Relaxed structures from a DFT study of these cases:
- a Si vacancy with added H near the interface of amorphous SiO2 on amorphous InGaZnO4
- a Si vacancy near the interface of amorphous SiO2 on amorphous InGaZnO4

They can include metastable forms and reference structures, such as a clean host or a free molecule. Learned potentials proposed many of the starting structures, and made any amorphous part.

A periodic cell (Ga20HIn20O150Si34Zn20, charge +3, net moment 2 μB), relaxed in r2SCAN:
245
Lattice="11 0 0 0 11 0 0 0 26.3236" pbc="T T T"
Si 9.35 10.097 0.037
O 7.654 9.997 0.102
O 9.817 0.557 0.392
O 6.757 1.919 0.426
Zn 0.47 5.813 0.519
O 1.547 7.519 0.485
Zn 8.877 2.139 0.555
O 4.652 3.759 0.563
Ga 6.306 0.173 0.69
O 2.154 2.542 0.691
O 2.158 10.464 0.795
In 5.406 5.817 0.881
O 9.567 6.049 0.948
O 6.646 7.486 1.108
O 10.013 9.042 1.105
Zn 3.008 3.909 1.936
In 8.634 7.587 1.851
Ga 0.892 8.746 1.866
O 9.068 3.293 2.082
O 1.085 4.787 2.147
In 1.902 1.043 2.152
O 6.023 10.809 2.446
O 4.287 5.457 2.639
Zn 4.588 9.421 2.664
Ga 10.698 3.672 2.787
O 2.674 8.491 2.81
O 5.976 2.905 3.137
O 10.923 7.534 3.067
O 0.694 10.279 3.121
O 0.473 2.085 3.297
Zn 7.835 2.577 3.33
O 3.494 10.961 3.339
O 3.147 2.55 3.389
O 8.127 8.578 3.608
Zn 3.645 7.027 3.7
Ga 5.539 4.573 3.753
Zn 0.802 5.967 3.814
Zn 7.431 10.35 3.76
O 6.997 5.701 3.852
In 5.014 1.266 3.983
O 8.518 0.937 4.1
Ga 2.221 9.872 4.116
O 5.094 8.282 4.234
O 10.322 4.629 4.395
In 10.589 0.658 4.556
Zn 6.818 7.479 4.785
In 9.918 8.251 4.753
O 2.373 6.215 4.928
Ga 2.464 2.216 5.085
O 6.228 10.966 5.232
In 8.377 4.996 5.304
O 1.644 0.571 5.397
O 4.753 4.646 5.415
O 7.27 3.232 5.553
O 2.574 9.086 5.701
O 10.017 10.023 5.733
O 8.579 6.997 5.843
O 4.137 1.854 5.887
Zn 5.061 9.436 5.888
O 1.762 3.614 6.079
O 0.172 7.195 6.122
In 7.902 1.263 6.226
O 10.086 1.92 6.207
Zn 10.819 3.72 6.15
Ga 3.088 4.948 6.211
Ga 1.928 7.549 6.449
Ga 5.622 3.572 6.713
O 6.172 8.035 6.87
O 9.46 4.811 7.23
In 1.998 10.56 7.252
O 3.127 6.442 7.379
Ga 9.93 6.705 7.432
O 6.122 1.89 7.509
O 4.22 10.219 7.5
Ga 4.491 1.052 7.638
Zn 9.837 9.989 7.647
O 3.9 3.957 7.748
O 6.534 4.957 7.663
Zn 5.257 6.539 7.835
O 7.827 10.685 7.82
Ga 7.402 8.818 7.986
Zn 10.471 1.782 8.201
O 1.654 8.677 8.207
O 8.574 2.212 8.328
O 9.152 8.222 8.265
O 0.261 0.021 8.412
O 2.761 1.311 8.397
Ga 7.95 3.996 8.49
Ga 2.499 3.131 8.572
O 0.339 6.233 8.716
O 0.664 3.302 8.821
Ga 7.046 1.16 9.119
In 2.244 6.997 9.361
O 4.423 7.591 9.352
O 5.122 0.687 9.62
Ga 10.762 4.742 9.57
In 4.726 9.629 9.587
O 6.766 8.863 9.741
O 6.793 3.084 9.815
O 8.917 4.946 9.8
Zn 0.85 9.614 9.867
O 3.297 3.185 10.372
Zn 5.179 3.849 10.527
O 2.858 10.118 10.7
O 7.661 0.446 10.783
In 3.14 1.147 10.856
O 6.122 5.666 10.889
O 3.245 5.894 10.867
O 10.286 10.172 10.887
In 8.342 9.421 10.978
Ga 4.79 6.873 11.061
O 1.276 8.025 11.075
Ga 7.936 5.727 11.17
O 9.807 2.357 11.315
O 0.389 4.986 11.329
Zn 2.261 4.389 11.519
In 7.776 2.389 11.566
O 8.807 7.286 11.648
Ga 10.592 0.769 11.764
O 1.292 1.467 11.931
O 4.7 8.537 11.975
O 5.794 2.801 12.252
O 8.109 4.365 12.449
In 0.111 6.912 12.369
Zn 10.208 3.897 12.481
In 2.584 8.894 12.577
O 3.653 1.443 13.003
O 7.372 9.281 13.182
Ga 5.548 9.575 13.276
O 9.857 0.023 13.409
Si 5.156 1.853 13.428
O 5.939 0.395 13.452
O 2.483 4.25 13.453
O 4.622 5.874 13.496
O 2.115 6.913 13.477
Zn 8.391 7.677 13.588
O 10.142 5.593 13.696
O 10.241 8.352 13.703
O 1.298 10.047 13.722
Zn 7.894 0.112 13.889
In 1.839 2.167 13.865
O 8.174 2.064 14.003
O 10.797 2.825 14.05
Si 3.016 5.677 14.024
In 6.843 4.084 14.121
H 5.081 6.49 14.085
Si 10.765 9.828 14.126
O 4.111 9.279 14.43
O 7.296 6.216 14.537
O 5.404 2.771 14.736
Si 9.469 2.516 14.897
Si 9.639 5.442 15.197
O 8.876 3.997 15.411
O 8.381 6.514 15.538
O 3.186 5.701 15.633
O 10.36 10.012 15.707
O 2.161 2.179 15.84
Si 4.008 9.767 15.99
O 9.795 1.573 16.153
O 10.84 5.665 16.209
O 5.403 10.533 16.259
O 2.746 10.675 16.359
O 7.903 10.854 16.364
Si 9.524 0.039 16.619
Si 2.447 1.15 17.014
O 3.95 8.476 16.974
O 4.49 3.891 17.093
Si 3.377 5.043 17.088
Si 6.52 0.22 17.188
O 6.283 1.814 17.325
O 1.895 4.615 17.611
Si 0.497 5.433 17.654
O 3.749 1.534 17.923
Si 4.971 2.587 17.929
O 1.217 1.03 18.053
O 3.962 6.169 18.127
O 0.853 6.95 18.159
O 9.89 10.842 18.164
Si 4.184 7.722 18.352
O 10.409 4.704 18.582
O 6.529 10.572 18.671
Si 10.93 0.799 18.98
O 8.541 8.055 18.995
O 5.52 8.182 19.137
O 10.099 2.152 19.265
O 5.386 3.084 19.413
O 2.898 8.157 19.477
O 8.555 7.011 19.598
Si 1.345 7.37 19.613
Si 10.253 3.654 19.812
Si 5.909 9.653 19.831
O 0.389 8.457 20.273
O 4.415 10.095 20.35
O 0.372 0.09 20.356
O 3.103 3.852 20.4
O 1.654 6.102 20.509
O 0.597 3.693 20.678
Si 4.692 3.812 20.673
O 9.005 4.093 20.741
O 5.128 5.375 20.832
Si 3.48 8.945 20.961
Si 1.844 4.585 21.074
O 6.785 9.682 21.164
Si 0.653 9.77 21.217
O 2.217 9.607 21.644
O 4.136 7.718 21.747
O 4.983 3.01 22.031
Si 5.047 6.392 22.087
Si 8.8 3.929 22.343
O 6.543 6.887 22.339
O 7.536 2.984 22.614
O 10.823 9.761 22.559
O 1.986 4.76 22.653
Si 6.78 10.315 22.705
O 6.069 0.77 22.751
O 8.934 8.001 22.804
Si 6.096 2.361 23.008
O 10.178 3.394 22.98
O 8.356 10.577 23.004
O 8.55 5.375 23.09
Si 7.875 6.866 23.225
Si 9.458 9.452 23.342
O 4.408 5.602 23.359
O 6.112 9.299 23.739
Si 2.941 5.094 23.903
O 5.721 2.748 24.533
Si 10.596 3.429 24.556
O 2.358 6.39 24.687
O 0.769 2.344 24.77
O 2.984 3.728 24.773
O 7.578 6.954 24.817
O 9.758 9.465 24.915
O 2.837 9.119 25.035
O 3.023 0.95 25.094
O 10.935 4.922 25.133
O 9.155 3.165 25.293
Si 2.266 2.387 25.402
In 8.712 5.254 25.615
In 6.18 8.479 25.607
Si 2.751 7.613 25.684
Si 3.182 10.503 25.86
Si 5.943 3.198 26.077
O 6.85 4.562 26.206
O 4.302 7.308 26.158
O 4.796 10.312 26.296

A periodic cell (Ga20HIn20O150Si34Zn20, charge +3, net moment 2 μB), relaxed in r2SCAN:
245
Lattice="11 0 0 0 11 0 0 0 26.3236" pbc="T T T"
Si 9.36 10.094 0.037
O 7.665 9.99 0.115
O 9.828 0.556 0.38
O 6.771 1.912 0.434
Zn 8.896 2.142 0.536
Zn 0.478 5.816 0.525
O 1.565 7.515 0.491
O 4.668 3.749 0.56
Ga 6.32 0.167 0.71
O 2.17 2.545 0.704
O 2.165 10.462 0.811
In 5.416 5.811 0.885
O 9.575 6.056 0.946
O 6.649 7.487 1.113
O 10.03 9.046 1.109
In 8.64 7.595 1.846
Ga 0.915 8.75 1.869
Zn 3.021 3.906 1.953
O 9.084 3.293 2.071
In 1.922 1.045 2.171
O 1.096 4.786 2.153
O 6.048 10.804 2.47
O 4.305 5.445 2.65
Zn 4.617 9.414 2.69
Ga 10.712 3.666 2.787
O 2.705 8.487 2.82
O 10.948 7.534 3.067
O 0.716 10.272 3.139
O 5.994 2.887 3.162
O 0.47 2.072 3.289
Zn 7.853 2.545 3.296
O 3.153 2.56 3.428
O 3.516 10.964 3.351
O 8.138 8.571 3.614
Zn 3.667 7.018 3.715
Ga 5.553 4.559 3.768
Zn 0.819 5.967 3.819
Zn 7.449 10.343 3.794
O 7.012 5.683 3.864
In 5.037 1.254 4.02
O 8.527 0.939 4.126
Ga 2.246 9.866 4.124
O 5.116 8.27 4.264
O 10.349 4.612 4.407
In 10.606 0.659 4.573
In 9.933 8.252 4.747
Zn 6.835 7.46 4.806
O 2.391 6.2 4.94
Ga 2.504 2.218 5.134
In 8.397 4.971 5.305
O 6.245 10.95 5.27
O 1.664 0.581 5.414
O 4.77 4.63 5.431
O 7.272 3.227 5.605
O 2.601 9.086 5.711
O 10.023 10.019 5.737
O 8.596 6.978 5.832
O 4.174 1.849 5.927
Zn 5.072 9.41 5.932
O 0.186 7.187 6.109
O 10.103 1.928 6.218
O 1.806 3.6 6.182
Zn 10.848 3.72 6.164
Ga 3.127 4.972 6.24
In 7.911 1.261 6.261
Ga 1.936 7.554 6.459
Ga 5.641 3.574 6.745
O 6.184 8.02 6.922
O 9.477 4.806 7.247
In 2.021 10.56 7.264
O 3.139 6.463 7.398
Ga 9.933 6.711 7.416
O 4.234 10.204 7.545
O 6.137 1.897 7.579
Ga 4.522 1.031 7.69
O 6.547 4.951 7.72
Zn 9.857 9.98 7.657
O 3.943 3.982 7.795
O 7.855 10.7 7.86
Zn 5.282 6.556 7.969
Ga 7.411 8.842 8.012
Zn 10.485 1.777 8.206
O 1.63 8.682 8.199
O 8.595 2.216 8.349
O 9.156 8.217 8.254
O 0.277 0.026 8.409
O 2.769 1.317 8.39
Ga 2.486 3.137 8.515
Ga 7.976 3.989 8.507
O 0.334 6.249 8.71
O 0.659 3.3 8.854
Ga 7.074 1.198 9.193
In 2.233 7.025 9.367
O 4.394 7.593 9.452
Ga 10.763 4.763 9.559
O 5.115 0.679 9.673
In 4.729 9.612 9.665
O 8.919 4.963 9.827
O 6.785 8.884 9.766
O 6.853 3.093 9.891
Zn 0.841 9.626 9.878
O 3.298 3.169 10.332
Zn 5.163 3.85 10.368
O 6.064 5.707 10.725
O 2.791 10.14 10.709
In 3.106 1.157 10.848
O 3.172 5.865 10.82
O 7.657 0.51 10.864
O 10.265 10.216 10.856
Ga 7.851 5.89 11
In 8.318 9.492 11.023
O 1.232 8.029 11.098
Ga 4.693 6.813 11.232
O 0.418 4.997 11.319
O 9.758 2.386 11.366
Zn 2.311 4.343 11.516
O 8.764 7.346 11.634
In 7.745 2.443 11.735
Ga 10.555 0.771 11.791
O 1.238 1.554 11.961
O 4.671 8.596 11.975
O 5.727 2.893 12.256
In 0.105 6.872 12.403
Zn 10.648 3.684 12.459
O 7.819 4.628 12.5
In 2.557 8.909 12.586
O 3.64 1.441 12.982
H 8.624 4.924 13.017
O 4.588 5.862 13.202
O 7.335 9.335 13.19
Ga 5.511 9.617 13.303
Si 5.13 1.901 13.434
O 9.825 10.955 13.393
O 5.92 0.455 13.492
O 2.42 4.245 13.455
O 2.113 6.907 13.472
O 9.955 5.485 13.635
Zn 8.339 7.725 13.586
O 10.227 8.294 13.725
O 1.266 10.044 13.734
In 1.877 2.127 13.934
O 8.215 2.051 13.927
In 6.119 4.585 13.913
Si 3.091 5.679 13.922
Zn 7.872 0.129 13.952
O 10.83 2.777 14.124
Si 10.738 9.788 14.133
O 4.053 9.346 14.425
O 7.282 6.365 14.577
O 5.292 2.877 14.71
Si 9.429 2.521 14.906
Si 9.578 5.395 15.217
O 8.913 3.954 15.5
O 3.417 5.653 15.517
O 8.365 6.487 15.603
O 10.333 9.964 15.712
O 2.208 2.186 15.894
Si 3.98 9.776 16
O 9.76 1.528 16.128
O 10.85 5.717 16.124
O 5.383 10.53 16.265
O 7.884 10.816 16.348
O 2.724 10.675 16.412
Si 9.506 0.008 16.613
Si 3.44 5.047 17.011
O 3.937 8.472 16.96
Si 2.458 1.152 17.073
O 4.52 3.874 17.112
Si 6.513 0.202 17.187
O 6.285 1.795 17.318
O 1.925 4.663 17.459
Si 0.517 5.452 17.567
Si 4.994 2.576 17.95
O 3.764 1.526 17.977
O 1.212 1.046 18.092
O 3.981 6.165 18.082
O 0.861 6.953 18.125
O 9.882 10.832 18.158
Si 4.192 7.715 18.331
O 10.464 4.684 18.51
O 6.54 10.559 18.669
Si 10.905 0.798 18.985
O 8.54 8.087 18.972
O 5.524 8.175 19.124
O 10.074 2.154 19.256
O 5.425 3.075 19.428
O 8.592 7.007 19.506
O 2.905 8.142 19.459
Si 1.349 7.358 19.585
Si 10.275 3.665 19.767
Si 5.914 9.642 19.827
O 0.394 8.444 20.253
O 4.417 10.087 20.334
O 0.326 0.079 20.364
O 3.126 3.846 20.39
O 1.659 6.088 20.479
O 0.622 3.677 20.634
Si 4.714 3.813 20.672
O 9.049 4.137 20.714
O 5.138 5.381 20.823
Si 3.478 8.939 20.94
Si 1.859 4.575 21.053
O 6.782 9.675 21.165
Si 0.645 9.755 21.203
O 2.215 9.61 21.613
O 4.133 7.719 21.738
O 5.003 3.024 22.04
Si 5.046 6.395 22.079
Si 8.828 3.942 22.313
O 6.54 6.893 22.34
O 7.568 2.983 22.568
O 1.992 4.755 22.635
O 10.838 9.727 22.561
O 6.094 0.779 22.746
Si 6.793 10.317 22.702
O 8.933 7.994 22.803
Si 6.132 2.37 22.996
O 10.204 3.411 22.964
O 8.373 10.571 22.991
O 8.552 5.373 23.079
Si 7.875 6.86 23.222
O 4.408 5.603 23.349
Si 9.466 9.441 23.34
O 6.125 9.311 23.747
Si 2.941 5.093 23.892
O 5.775 2.763 24.527
Si 10.607 3.435 24.545
O 2.36 6.392 24.676
O 0.778 2.35 24.78
O 2.988 3.731 24.771
O 7.577 6.944 24.815
O 9.758 9.455 24.915
O 2.85 9.12 25.047
O 3.032 0.951 25.111
O 10.942 4.925 25.135
O 9.161 3.167 25.271
Si 2.276 2.391 25.412
In 8.724 5.256 25.612
In 6.187 8.477 25.608
Si 2.763 7.608 25.681
Si 3.192 10.502 25.876
Si 5.967 3.195 26.08
O 4.314 7.294 26.148
O 6.874 4.557 26.233
O 4.806 10.311 26.315

A periodic cell (Ga20HIn20O150Si34Zn20, charge +3, net moment 2 μB), relaxed in r2SCAN:
245
Lattice="11 0 0 0 11 0 0 0 26.3236" pbc="T T T"
Si 9.357 10.089 0.047
O 7.662 9.987 0.113
O 9.824 0.551 0.395
O 6.764 1.906 0.417
Zn 8.884 2.135 0.546
Zn 0.481 5.803 0.529
O 1.559 7.505 0.486
O 4.667 3.749 0.561
Ga 6.313 0.163 0.702
O 2.171 2.533 0.702
O 2.164 10.456 0.802
In 5.415 5.804 0.897
O 9.579 6.04 0.955
O 6.656 7.473 1.111
O 10.022 9.035 1.113
In 8.643 7.579 1.855
Ga 0.903 8.734 1.872
Zn 3.01 3.898 1.955
O 9.064 3.286 2.078
In 1.907 1.033 2.164
O 1.086 4.772 2.154
O 6.032 10.796 2.458
O 4.287 5.436 2.648
Zn 4.598 9.406 2.678
Ga 10.696 3.657 2.787
O 2.683 8.476 2.816
O 5.976 2.877 3.148
O 10.931 7.519 3.068
O 0.702 10.264 3.127
O 0.456 2.062 3.282
Zn 7.836 2.544 3.316
O 3.501 10.951 3.343
O 3.137 2.545 3.419
O 8.126 8.558 3.614
Zn 3.646 7.009 3.713
Ga 5.534 4.545 3.765
Zn 0.802 5.952 3.825
Zn 7.431 10.328 3.78
O 6.99 5.674 3.858
In 5.02 1.243 4.008
O 8.514 0.921 4.115
Ga 2.228 9.86 4.121
O 5.097 8.261 4.245
O 10.331 4.603 4.404
In 10.591 0.646 4.561
Zn 6.816 7.453 4.801
In 9.919 8.233 4.753
O 2.376 6.187 4.938
Ga 2.483 2.204 5.124
In 8.377 4.968 5.3
O 6.226 10.934 5.251
O 1.649 0.562 5.403
O 4.744 4.606 5.424
O 7.261 3.212 5.579
O 2.583 9.07 5.701
O 10.031 10.003 5.732
O 8.577 6.973 5.835
O 4.153 1.835 5.912
Zn 5.048 9.401 5.913
O 0.171 7.164 6.112
In 7.899 1.245 6.244
O 10.09 1.908 6.211
O 1.785 3.587 6.167
Zn 10.828 3.705 6.163
Ga 3.105 4.952 6.239
Ga 1.921 7.54 6.458
Ga 5.617 3.548 6.732
O 6.164 8.004 6.892
O 9.452 4.791 7.226
In 1.998 10.541 7.258
O 3.135 6.447 7.389
Ga 9.924 6.688 7.426
O 6.118 1.862 7.535
O 4.216 10.18 7.532
Zn 9.841 9.965 7.645
Ga 4.495 1.009 7.673
O 6.522 4.942 7.685
O 3.923 3.954 7.801
O 7.842 10.675 7.831
Zn 5.26 6.541 7.936
Ga 7.397 8.815 7.981
Zn 10.461 1.759 8.204
O 1.622 8.661 8.191
O 8.571 2.196 8.334
O 9.145 8.204 8.254
O 0.254 0.005 8.417
O 2.747 1.295 8.368
Ga 2.46 3.109 8.523
Ga 7.951 3.978 8.479
O 0.327 6.216 8.71
O 0.631 3.283 8.84
Ga 7.042 1.169 9.152
In 2.228 7.003 9.359
O 4.402 7.552 9.453
O 5.098 0.661 9.646
Ga 10.746 4.737 9.577
O 6.766 8.874 9.729
In 4.712 9.586 9.65
O 6.785 3.083 9.811
O 8.902 4.935 9.792
Zn 0.832 9.632 9.881
O 3.237 3.157 10.337
Zn 5.103 3.855 10.316
O 2.793 10.134 10.695
O 7.636 0.481 10.83
O 3.157 5.823 10.808
In 3.119 1.147 10.872
O 6.073 5.657 10.853
O 10.261 10.208 10.903
In 8.324 9.451 10.955
Ga 7.894 5.754 11.104
O 1.238 8.032 11.07
Ga 4.679 6.784 11.24
O 9.731 2.38 11.377
O 0.322 4.983 11.355
Zn 2.196 4.337 11.506
In 7.694 2.438 11.636
O 8.782 7.297 11.605
Ga 10.561 0.799 11.789
O 1.258 1.498 11.954
O 4.66 8.595 11.956
O 5.662 2.826 12.164
In 0.094 6.903 12.369
Zn 10.12 3.919 12.5
O 7.956 4.448 12.471
In 2.557 8.913 12.572
O 3.619 1.431 13.028
O 7.333 9.325 13.125
O 4.591 5.91 13.197
Ga 5.507 9.613 13.277
Si 5.12 1.904 13.421
O 2.449 4.274 13.439
O 2.113 6.927 13.444
O 9.871 0.026 13.452
O 5.913 0.452 13.475
Zn 8.316 7.69 13.516
In 6.18 4.587 13.644
O 10.053 5.57 13.721
O 10.178 8.322 13.693
Zn 7.876 0.119 13.8
O 1.269 9.992 13.757
In 1.842 2.224 13.876
Si 3.096 5.709 13.908
O 8.186 2.029 13.997
O 10.784 2.866 14.069
Si 10.736 9.784 14.143
O 4.086 9.341 14.435
O 5.361 2.942 14.634
O 7.322 6.365 14.566
Si 9.492 2.37 14.853
Si 9.632 5.492 15.235
O 3.372 5.71 15.514
O 9.012 3.906 15.6
O 8.306 6.374 15.69
O 10.323 9.917 15.727
O 2.132 2.253 15.858
Si 3.989 9.824 15.991
O 9.819 1.484 16.143
O 10.847 5.734 16.214
H 8.395 3.852 16.347
O 5.394 10.566 16.284
O 2.737 10.753 16.339
O 7.904 10.814 16.449
Si 9.524 10.959 16.65
Si 2.452 1.216 17.016
Si 3.462 5.101 16.997
O 3.892 8.554 16.998
O 4.56 3.939 17.077
Si 6.517 0.24 17.212
O 6.316 1.851 17.293
O 1.964 4.687 17.497
Si 0.553 5.455 17.632
O 3.773 1.591 17.903
Si 5.007 2.629 17.909
O 1.246 1.083 18.082
O 4.004 6.22 18.068
O 0.864 6.96 18.182
O 9.952 10.805 18.184
Si 4.184 7.769 18.343
O 10.486 4.651 18.535
O 6.487 10.652 18.719
Si 10.963 0.795 18.993
O 8.543 8.134 18.96
O 5.521 8.233 19.125
O 10.098 2.133 19.274
O 5.434 3.108 19.397
O 8.599 7.016 19.405
O 2.909 8.152 19.505
Si 1.357 7.371 19.638
Si 10.302 3.638 19.801
Si 5.897 9.688 19.855
O 0.396 8.454 20.299
O 0.42 0.091 20.368
O 3.141 3.865 20.377
O 4.404 10.104 20.396
O 1.655 6.089 20.518
O 0.647 3.658 20.662
Si 4.729 3.823 20.659
O 9.063 4.118 20.723
O 5.16 5.386 20.83
Si 3.487 8.936 20.994
Si 1.879 4.571 21.071
O 6.787 9.692 21.178
Si 0.668 9.77 21.238
O 2.221 9.581 21.686
O 4.152 7.709 21.767
O 5.013 3.014 22.014
Si 5.071 6.388 22.097
Si 8.833 3.937 22.325
O 6.564 6.892 22.346
O 7.566 2.988 22.575
O 2.021 4.736 22.649
O 10.824 9.784 22.571
Si 6.786 10.32 22.721
O 6.086 0.781 22.762
O 8.951 8.006 22.804
Si 6.128 2.374 22.997
O 10.206 3.398 22.972
O 8.361 10.579 23.023
O 8.574 5.378 23.076
Si 7.899 6.865 23.227
O 4.435 5.587 23.362
Si 9.465 9.455 23.354
O 6.114 9.304 23.752
Si 2.966 5.081 23.906
O 5.761 2.778 24.519
Si 10.611 3.426 24.554
O 2.377 6.381 24.679
O 0.784 2.341 24.778
O 3.001 3.718 24.779
O 7.6 6.948 24.819
O 9.766 9.456 24.926
O 2.849 9.109 25.042
O 3.035 0.941 25.103
O 10.946 4.918 25.137
O 9.166 3.159 25.28
Si 2.28 2.379 25.413
In 8.726 5.248 25.622
In 6.19 8.469 25.614
Si 2.764 7.601 25.686
Si 3.191 10.492 25.87
Si 5.961 3.196 26.076
O 6.871 4.556 26.227
O 4.314 7.293 26.161
O 4.805 10.301 26.307

A periodic cell (Ga20HIn20O150Si34Zn20, charge +3, net moment 2 μB), relaxed in r2SCAN:
245
Lattice="11 0 0 0 11 0 0 0 26.3236" pbc="T T T"
Si 9.358 10.083 0.045
O 7.663 9.978 0.112
O 9.818 0.547 0.391
O 6.764 1.9 0.405
Zn 0.482 5.8 0.538
O 1.562 7.503 0.491
Zn 8.883 2.132 0.569
O 4.665 3.742 0.552
Ga 6.319 0.16 0.706
O 2.176 2.533 0.704
O 2.171 10.457 0.807
In 5.417 5.794 0.892
O 9.579 6.039 0.959
O 6.656 7.464 1.12
O 10.026 9.029 1.111
In 8.646 7.576 1.865
Ga 0.909 8.731 1.881
Zn 3.015 3.896 1.96
O 9.065 3.285 2.097
In 1.919 1.032 2.172
O 1.092 4.772 2.161
O 6.046 10.791 2.461
O 4.298 5.432 2.649
Zn 4.613 9.401 2.69
Ga 10.701 3.657 2.798
O 2.695 8.472 2.821
O 5.983 2.877 3.142
O 10.939 7.518 3.076
O 0.715 10.261 3.133
O 0.463 2.06 3.283
O 3.515 10.946 3.349
O 3.147 2.539 3.419
Zn 7.846 2.559 3.361
O 8.139 8.559 3.621
Zn 3.658 7.005 3.719
Ga 5.552 4.546 3.764
Zn 0.814 5.952 3.835
Zn 7.447 10.331 3.787
O 7.008 5.674 3.865
In 5.035 1.242 4.009
O 8.529 0.918 4.128
Ga 2.241 9.856 4.128
O 5.11 8.255 4.255
O 10.341 4.609 4.411
In 10.606 0.645 4.57
Zn 6.831 7.451 4.807
In 9.931 8.232 4.767
O 2.389 6.191 4.947
Ga 2.499 2.205 5.127
In 8.389 4.974 5.323
O 6.238 10.934 5.257
O 1.667 0.563 5.405
O 4.764 4.612 5.424
O 7.28 3.205 5.559
O 2.592 9.068 5.712
O 10.045 10.004 5.74
O 8.586 6.979 5.848
O 4.17 1.837 5.916
Zn 5.071 9.4 5.92
O 0.185 7.167 6.131
O 10.108 1.915 6.212
O 1.8 3.59 6.159
Zn 10.846 3.713 6.168
Ga 3.121 4.954 6.24
In 7.92 1.245 6.258
Ga 1.935 7.541 6.481
Ga 5.636 3.55 6.731
O 6.176 8.006 6.912
O 9.478 4.797 7.237
In 2.023 10.545 7.26
O 3.14 6.439 7.408
Ga 9.945 6.688 7.45
O 6.143 1.873 7.542
O 4.233 10.189 7.533
Ga 4.522 1.018 7.677
O 6.556 4.939 7.673
Zn 9.856 9.973 7.657
O 3.941 3.96 7.787
O 7.859 10.677 7.843
Zn 5.285 6.527 7.944
Ga 7.417 8.815 7.996
Zn 10.485 1.771 8.203
O 1.654 8.661 8.214
O 8.591 2.203 8.335
O 9.165 8.207 8.265
O 0.284 0.017 8.396
O 2.777 1.305 8.389
Ga 2.49 3.123 8.53
Ga 7.968 3.983 8.508
O 0.35 6.216 8.737
O 0.662 3.29 8.839
Ga 7.067 1.181 9.174
In 2.247 6.992 9.392
O 4.409 7.549 9.453
O 5.124 0.665 9.648
Ga 10.764 4.728 9.595
In 4.732 9.59 9.637
O 6.778 8.876 9.744
O 6.819 3.081 9.837
O 8.922 4.967 9.799
Zn 0.847 9.63 9.867
O 3.278 3.186 10.347
Zn 5.158 3.848 10.414
O 2.827 10.133 10.688
O 7.659 0.487 10.849
In 3.143 1.156 10.847
O 6.101 5.677 10.802
O 10.268 10.229 10.834
O 3.166 5.874 10.933
In 8.339 9.457 10.979
Ga 7.913 5.77 11.128
O 1.251 8.043 11.092
Ga 4.735 6.808 11.222
O 9.76 2.431 11.319
O 0.372 4.982 11.359
Zn 2.214 4.31 11.525
O 8.799 7.32 11.625
Ga 10.55 0.827 11.724
In 7.732 2.439 11.677
O 1.264 1.504 11.89
O 4.682 8.586 11.977
O 5.694 2.817 12.197
In 0.085 6.917 12.363
Zn 10.158 3.931 12.524
O 7.976 4.463 12.473
In 2.568 8.947 12.555
O 3.61 1.45 13.005
O 7.356 9.338 13.151
O 4.688 5.848 13.281
Ga 5.53 9.607 13.291
O 9.874 0.025 13.36
Si 5.109 1.901 13.434
O 5.885 0.439 13.531
O 2.472 4.265 13.514
O 2.195 6.961 13.49
Zn 8.374 7.722 13.564
O 10.088 5.615 13.688
O 10.244 8.37 13.683
O 1.312 10.077 13.749
Zn 7.893 0.136 13.821
In 6.336 4.522 13.818
Si 3.151 5.699 13.798
O 8.174 2.034 13.934
In 1.778 2.126 13.857
O 10.767 2.822 14.056
Si 10.764 9.85 14.104
O 4.087 9.313 14.446
O 7.26 6.408 14.559
O 5.335 2.919 14.667
Si 9.398 2.539 14.879
Si 9.562 5.439 15.19
O 8.877 3.994 15.437
O 3.406 5.872 15.599
O 8.353 6.532 15.577
O 10.35 10.027 15.684
O 2.192 2.095 15.816
H 3.544 6.833 15.789
Si 3.985 9.728 16.012
O 9.73 1.574 16.131
O 10.78 5.736 16.188
O 5.385 10.414 16.39
O 7.887 10.803 16.389
O 2.737 10.601 16.489
Si 9.504 0.042 16.598
O 3.879 8.315 16.877
Si 2.44 1.121 17.038
O 4.487 3.87 17.037
Si 3.417 5.026 17.107
Si 6.527 0.185 17.214
O 6.257 1.78 17.269
O 1.891 4.649 17.413
Si 0.476 5.453 17.589
O 3.737 1.546 17.939
Si 4.98 2.568 17.898
O 1.207 1.069 18.074
O 3.968 6.143 18.148
O 0.892 6.939 18.137
O 9.895 10.841 18.142
Si 4.167 7.716 18.347
O 10.47 4.681 18.566
O 6.561 10.631 18.737
Si 10.912 0.795 18.977
O 8.529 8.111 18.983
O 5.508 8.235 19.064
O 10.078 2.143 19.283
O 5.408 3.116 19.359
O 8.578 7.013 19.478
O 2.901 8.153 19.461
Si 1.344 7.354 19.605
Si 10.279 3.646 19.807
Si 5.91 9.673 19.842
O 0.36 0.067 20.344
O 0.385 8.436 20.264
O 3.132 3.863 20.366
O 4.407 10.096 20.352
O 1.664 6.084 20.493
Si 4.723 3.815 20.644
O 0.633 3.66 20.662
O 9.05 4.122 20.744
O 5.155 5.378 20.817
Si 3.482 8.941 20.964
Si 1.867 4.568 21.065
O 6.765 9.644 21.185
Si 0.642 9.753 21.209
O 2.208 9.585 21.634
O 4.15 7.707 21.723
O 5.021 2.997 21.988
Si 5.063 6.383 22.085
Si 8.827 3.924 22.342
O 6.554 6.88 22.346
O 7.567 2.963 22.584
O 2.01 4.745 22.641
O 10.821 9.745 22.555
O 6.08 0.76 22.745
Si 6.779 10.297 22.72
O 8.944 7.983 22.809
Si 6.123 2.354 22.988
O 10.203 3.391 22.985
O 8.357 10.555 23.005
O 8.553 5.359 23.1
Si 7.885 6.851 23.238
O 4.419 5.588 23.346
Si 9.461 9.435 23.349
O 6.108 9.291 23.759
Si 2.953 5.083 23.903
O 5.744 2.761 24.507
Si 10.611 3.419 24.567
O 2.373 6.385 24.676
O 0.785 2.333 24.784
O 2.993 3.718 24.771
O 7.589 6.944 24.827
O 9.766 9.454 24.919
O 2.852 9.108 25.046
O 3.041 0.941 25.105
O 10.951 4.912 25.145
O 9.17 3.153 25.298
Si 2.283 2.377 25.416
In 8.726 5.242 25.629
In 6.187 8.465 25.627
Si 2.764 7.6 25.689
Si 3.196 10.492 25.874
Si 5.956 3.186 26.064
O 6.864 4.548 26.205
O 4.315 7.285 26.159
O 4.81 10.298 26.309
